| crystal | system | method | remark | upward displacement of the Cu atom at 117.27 fs [Å] | upward displacement of the Cu atom at 146.77 fs [Å] | upward displacement of the Cu atom at 177.78 fs [Å] |
|---|---|---|---|---|---|---|
| bare Cu(100) | recoil ejection of Cu from the surface, kick 25° from the outward normal at a random open azimuth to the Cu atom, which has 8 Cu-Cu bonds to the surface and is outermost, 1.01 nm² cell at 0 K, one trajectory after a recoil of 6.872 eV | r2SCAN molecular dynamics | may be off, as the trajectory didn't conserve energy well | 3.55 | 4.05 | 4.51 |